{"formula": "Al2AsBi(11-20) surface", "sg": "#156", "case": "10.7 Å slab", "xc": "PBE+D3", "electron affinity [eV]": 3.79}
{"formula": "rutile titanium dioxide(110) surface", "case": "9.7 Å slab", "xc": "DFT-PBEsol", "electron affinity [eV]": 6.04, "experiment": "TiO2 (rutile, P42/mnm): electron affinity 3.9 eV (approximate)"}
{"formula": "Hf2N2O(001) surface", "sg": "#15", "case": "4.8 Å slab", "xc": "PBE0@PBE", "electron affinity [eV]": 1.51}
{"formula": "ScAlN2", "case": "(110) film, about 8 Å thick ({100} on the underlying cubic axes), with Ga for the outermost Sc", "xc": "HSEsol", "electron affinity [eV]": 3.23}
{"formula": "antimony selenide", "sg": "#62", "case": "atomically thin sheet, 2 monolayers", "xc": "PBEsol+D3(BJ)", "electron affinity [eV]": 4.32, "experiment": "Sb2Se3 (Pnma): electron affinity 4.15 eV"}
{"formula": "CuPSr(11-20) surface", "sg": "#194", "case": "8.3 Å slab", "xc": "DFT-PBE", "electron affinity [eV]": 2.66}
{"formula": "SSb4Se3Te2", "sg": "#8", "case": "atomically thin sheet, 2 monolayers", "xc": "DFT (LDA)", "remark": "doubtful", "electron affinity [eV]": 5.48}
{"formula": "molybdenum diselenide", "case": "atomically thin sheet", "xc": "DFT-HSE06", "electron affinity [eV]": 3.83}